| Compound | Space group | System | Method | Volume per atom [Å³/atom] |
|---|---|---|---|---|
| ordered Cd0.5Zn0.5O | P-4m2, no. 115 | +1.5% [100] uniaxial strain | revPBE+D3 | 14.6 |